r2SCAN meta-GGA predicts that Cu1 F6 Fe1 Rb1 [P1] has a ρ_calc of 3.82 g/cm^3, an energy above the lowest-energy combination of other phases of 8 meV per atom and an atomization energy per atom of 4.11 eV atom⁻¹.

r2SCAN meta-GGA gives Cu4 Ge4 Y3 [Immm] a ρ_calc of 7.00 g/cm^3, an energy above the lowest-energy combination of other phases of -21 meV per atom, an atomization energy per atom of 4.64 eV atom⁻¹ and a DOS at E_F of 0.19 per eV per atom.

r2SCAN meta-GGA gives thallium tungstate [Fd3̄m] a ρ_calc of 8.10 g/cm^3, an energy above the lowest-energy combination of other phases of 38 meV per atom and an atomization energy per atom of 5.08 eV atom⁻¹. As measured, Tl2WO4 (hexagonal) has a density of 7.854 g/cm³.

r2SCAN+U gives Ca1 Cr1 O4 Y1 [Cmc2₁] a ρ_calc of 4.84 g/cm^3 and an energy above the lowest-energy combination of other phases of 57 meV per atom.

r2SCAN meta-GGA gives laurionite-type lead hydroxyiodide a ρ_calc of 6.59 g/cm^3, an energy above the lowest-energy combination of other phases of -33 meV per atom and an atomization energy per atom of 3.36 eV atom⁻¹. In the lab, Pb(OH)I (Pnma) shows a density of 6.827 g/cm³ (iodolaurionite, single crystal, 288 K, specific gravity).

DFT (PBE) gives dysprosium fluorosulfide [Pnma] a ρ_calc of 6.96 g/cm^3 and an energy above the lowest-energy combination of other phases of 7 meV per atom. When DySF (tetragonal PbFCl type, P4/nmm) is measured, the density is 7.31 g/cm³ (X-ray density).

r2SCAN meta-GGA predicts that Ag1 F6 Na1 [R3̄] has a ρ_calc of 3.67 g/cm^3 and an energy above the lowest-energy combination of other phases of -6 meV per atom.

r2SCAN meta-GGA predicts that Co1 H1 Mn1 O4 [P2₁2₁2] has a ρ_calc of 5.48 g/cm^3, an energy above the lowest-energy combination of other phases of 38 meV per atom and an atomization energy per atom of 4.63 eV atom⁻¹.

r2SCAN meta-GGA gives Ag1 C1 [P6̄m2] a ρ_calc of 5.21 g/cm^3, an energy above the lowest-energy combination of other phases of 923 meV per atom and an atomization energy per atom of 4.32 eV atom⁻¹.

DFT (PBE) predicts that ZrTi4N5 [C2/m] has a ρ_calc of 5.78 g/cm^3, an energy above the lowest-energy combination of other phases of 33 meV per atom, an atomization energy per atom of 7.06 eV atom⁻¹ and a DOS at E_F of 0.43 per eV per atom.

r2SCAN meta-GGA gives Cd1 K2 Sn1 [Cmcm] a ρ_calc of 3.39 g/cm^3 and an atomization energy per atom of 1.80 eV atom⁻¹.

r2SCAN meta-GGA predicts that HfZrCo4 [F-43m] has a ρ_calc of 10.14 g/cm^3, an energy above the lowest-energy combination of other phases of 37 meV per atom, an atomization energy per atom of 5.40 eV atom⁻¹ and a DOS at E_F of 0.51 per eV per atom.

DFT (PBE) predicts that Cs1 Lu1 S2 [R3̄m] has a ρ_calc of 5.47 g/cm^3, an energy above the lowest-energy combination of other phases of -105 meV per atom and an atomization energy per atom of 4.55 eV atom⁻¹.

r2SCAN+U+rVV10 gives Cl6 Cs2 Li1 Mo1 [R3̄] a ρ_calc of 3.51 g/cm^3 and an energy above the lowest-energy combination of other phases of 59 meV per atom.

r2SCAN+rVV10 predicts that tetraphosphorus heptoxide [P2₁/c] has a ρ_calc of 2.58 g/cm^3, an energy above the lowest-energy combination of other phases of 113 meV per atom and an atomization energy per atom of 4.90 eV atom⁻¹.

r2SCAN+U predicts that Cu1 Fe2 Li3 O6 [C2/m] has a ρ_calc of 4.51 g/cm^3 and an energy above the lowest-energy combination of other phases of 28 meV per atom.

r2SCAN meta-GGA predicts that C1 K1 O4 Ti4 [R3̄m] has a ρ_calc of 4.75 g/cm^3, an atomization energy per atom of 6.18 eV atom⁻¹ and a DOS at E_F of 0.412 per eV per atom.

r2SCAN meta-GGA gives ZnMo6Se8 [R-3] a ρ_calc of 6.82 g/cm^3, an energy above the lowest-energy combination of other phases of 65 meV per atom, an atomization energy per atom of 4.27 eV atom⁻¹ and a DOS at E_F of 0.62 per eV per atom.

r2SCAN meta-GGA predicts that Ge3 Zn1 Zr5 [P6₃/mcm] has a ρ_calc of 7.24 g/cm^3, an energy above the lowest-energy combination of other phases of 44 meV per atom, an atomization energy per atom of 5.38 eV atom⁻¹ and a DOS at E_F of 0.64 per eV per atom.

r2SCAN+rVV10 predicts that Zr3N2S2Cl2 [P-3m1] has a ρ_calc of 4.16 g/cm^3, an energy above the lowest-energy combination of other phases of 6 meV per atom and an atomization energy per atom of 6.09 eV atom⁻¹.

DFT (PBE) gives Cu1 Hf1 In1 [F4̄3m] a ρ_calc of 9.89 g/cm^3, an energy above the lowest-energy combination of other phases of 57 meV per atom, an atomization energy per atom of 4.22 eV atom⁻¹ and a DOS at E_F of 0.126 per eV per atom.

r2SCAN meta-GGA gives Cs1 Na1 Se1 [P4/nmm] a ρ_calc of 3.85 g/cm^3, an energy above the lowest-energy combination of other phases of -46 meV per atom and an atomization energy per atom of 2.75 eV atom⁻¹.

r2SCAN+rVV10 predicts that Cr1 Na2 Se2 [Immm] has a ρ_calc of 3.77 g/cm^3, an energy above the lowest-energy combination of other phases of 115 meV per atom and an atomization energy per atom of 3.26 eV atom⁻¹.

DFT (PBE) predicts that Ga1 La1 Rh1 [Pnma] has a ρ_calc of 8.19 g/cm^3, an energy above the lowest-energy combination of other phases of -55 meV per atom, an atomization energy per atom of 5.01 eV atom⁻¹ and a DOS at E_F of 0.67 per eV per atom.